First-principles data

* Al2Sc in Fd-3m, free-standing 2.84 nm thick (111) film, 25 atomic layers, both faces Al-terminated and cut 1.64 Å above the next Sc layer, 300 K, current along [10-1], by projection on atomic spheres: r2SCAN proportion of the total ballistic conductance G_bal in atomic plane 7 from the top (a plane of aluminum) 0.6 %, proportion of the total ballistic conductance G_bal in atomic plane 8 from the top (a plane of scandium) 6.8 %, proportion of the total ballistic conductance G_bal in atomic plane 9 from the top (a plane of aluminum) 1.8 %, proportion of the total ballistic conductance G_bal in atomic plane 10 from the top (a plane of scandium) 6.7 %, proportion of the total ballistic conductance G_bal in atomic plane 11 from the top (a plane of aluminum) 0.6 %, proportion of the total ballistic conductance G_bal in atomic plane 12 from the top (a plane of scandium) 7.2 %
* hexagonal vanadium disilicide (VSi2) in P6_222, No. 180, substrate-free layer, 2.32 nm thick, parallel to the (0001) plane, 11 atomic layers thick, [11-20] transport at 300 K, states projected onto atom-centered spheres: r2SCAN (remark: magnetic here, unlike the bulk, perhaps spuriously) G_layer/G_total (ballistic, layer 1 from the top, V/Si) 6.5 %, G_layer/G_total (ballistic, layer 2 from the top, V/Si) 8.6 %, G_layer/G_total (ballistic, layer 3 from the top, V/Si) 9.1 %, G_layer/G_total (ballistic, layer 4 from the top, V/Si) 8.5 %, G_layer/G_total (ballistic, layer 5 from the top, V/Si) 11.4 %, G_layer/G_total (ballistic, layer 6 from the top, V/Si) 11.1 %
* trigonal Ni-Al compound Ni2Al3 in P-3m1, No. 164, freestanding 0.84-nm-diameter nanowire oriented along the [0001] direction, 20 atoms/cell, cell formula Al12Ni8, 300 K, I ∥ wire axis, site-projected within atomic spheres: r2SCAN fraction of the ballistic conductance carried by undercoordinated atoms 81.0 %